appearance of Rh⁺ from gas-phase RhF under electron impact (co-products: F + 2 e⁻) by r²SCAN-D4//ωB97X-D3(BJ) (remark: not checked against measurements; an electronic state is unsure; an atom's spin-orbit lowering may be too small) → thermochemical threshold energy at 0 K 11.74 eV
aqueous reaction Zn(OH)(H$_2$O)$_2$-OZn(OH)(H$_2$O)$_2$ + HCl (Zn-O scission, cluster model of In, Ga, Zn or Sn oxide, e.g. IGZO, ITO), 3 further explicit waters, etchant at 1 mol/L, its parts already together, an alternative to the lowest path found, a path on which the metal first binds the new group by r²SCAN-D4/SMD//B3LYP-D4 (remark: this method missed its lab check; rough, as a constrained structure stands in for a saddle; the metal has fewer neighbors than in many solids, so may react far more easily than its film; the metal may hold too few waters; ωB97M-V's barriers on metals are below measured ones; forms with a further bridge, which can be much lower, were left out) → Gibbs energy barrier at 25 °C (largest rise from the reactants or any minimum reached first) 54.9 kJ/mol